compound, space group, system, measured, method, remark, result
Pb2SnS3, P-3m1, "neutral S vacancy (next to 6 Pb), 24-atom cell", -, PBEsol, -, mean outward displacement of first-shell atoms from the defect site -0.071 Å; maximum atomic displacement in the host lattice 0.113 Å
MgBe4SSe4, Imm2, "P substituting for S, 1 in 5", -, PBEsol, -, net spin magnetic moment per cell 1 Bohr magnetons; maximum atom-resolved spin moment 0.217 Bohr magnetons
ordered AlAs0.5P0.5(11-20) slab, "P3m1, no. 156", 11.9 Å thick, -, LAK, doubtful: it includes the strain energy of another functional's geometry, surface energy σ 0.87 J/m^2
rutile manganese difluoride, -, "selenium at the fluorine position, 1 in every 16 substituted", -, PBEsol, doubtful, net spin magnetic moment per cell 0.157 Bohr magnetons; maximum atom-resolved spin moment 4.538 Bohr magnetons
ordered TiSTe0.75Se0.25, -, two-dimensional structure, -, PBE, doubtful: it includes the strain energy of another functional's geometry, ΔE_mix vs. isostructural 2D TiSSe and 2D TiSTe 1.533 meV/atom
ordered Sn0.125Si0.375Ge0.5, "P-43m, no. 215", -, -, PBE, -, enthalpy of mixing ΔH_mix from the F-43m end members SiGe and SnGe 40.76 meV/atom
BiSb3Se4Te2, -, "I substituting for Se (site 4 of 4) in a sheet, 1 in 8", -, HSE06, doubtful, WF 4.53 eV
Cd4TeS3, P-43m, -, -, PBE0@PBE, -, calculated energy band gap 2.30 eV
Si5C7, "P1, no. 1", -, -, r2SCAN, -, V/N 9.3 Å3/atom
ordered Ti0.5Zr0.5O2, "P4/nbm, no. 125", -, -, PBE, -, electron effective mass m* 3.15 m0
calcium orthostannate(010) slab, "Pbam, no. 55", 4.8 Å thick, -, PBEsol, -, surface energy σ 1.35 J/m^2
MgCdZn2S4, Cm, "(010) surface, 7.8 Å film", -, r2SCAN, -, surface energy σ 0.48 J/m^2
perovskite YMO, -, -, "YMnO3 (hexagonal, P63cm): saturation moment per atom = 0.04 μB (in a saturating field, average per Mn over oxygen-deficient strained film on Al2O3 with coexisting ferromagnetic and antiferromagnetic regions, SQUID magnetometry)", PBEsol, -, net spin moment 0.80 μB per atom
ZnGeBr6, "R3, no. 146", -, -, PET-MAD-S 1.6+D3(BJ) (machine-learned potential), -, V/N 27.4 Å3/atom
VSn2SSe5, Cm, -, -, PBE+D3(BJ), -, average DOS within approximately ±0.2 eV of the Fermi level 0.307 states/eV per atom
LaMnSi2, Cmcm, -, -, r²SCAN+rVV10, doubtful: it includes the strain energy of another functional's geometry, formation energy from the elements -0.64 eV per atom
ZrNbCN, "R3m, no. 160", -, -, PBEsol, -, average DOS within approximately ±0.4 eV of the Fermi level 0.326 states/eV per atom
Ti2N2FBr, "Pmm2, no. 25", "two-dimensional structure, layer count 1", -, LDA+U, -, cleaving energy 0.27 J/m^2
ordered W0.5Mo0.5S0.25Te1.75, "Pm, no. 6", -, -, PBE+D3(BJ), -, calculated energy band gap 0.00 eV
GeSi5N8, R-3m, "C substituting for N (next to 4 Si), 1 in 16", -, r²SCAN+D3(BJ), -, maximum atom-resolved spin moment 0.341 Bohr magnetons
KFeSe2, "C2, no. 5", "neutral vacancy on the potassium sublattice, 32-site supercell", -, r2SCAN, doubtful, net spin magnetic moment per cell 0.094 Bohr magnetons; maximum atom-resolved spin moment 3.304 Bohr magnetons
InAlN2, Cm, -, -, PBE, -, V/N 13.1 Å3/atom
Mg2TiGeO6, R3, -, -, SevenNet-l3i5 (machine-learned potential), -, Hill shear modulus 79.64 GPa; modulus of elasticity (Hill average) 205.8 GPa; highest Γ-point phonon frequency of the simulation cell 676.2 cm^-1; VRH Poisson's ratio 0.292; longitudinal wave velocity of the polycrystalline aggregate 7.975 km/s; transverse acoustic velocity v_T in polycrystalline form 4.323 km/s
Bi3SbTe6, "Pm, no. 6", -, -, LDA, doubtful: the gap is so narrow that the bands may be inverted, electron effective mass m* 0.09 m0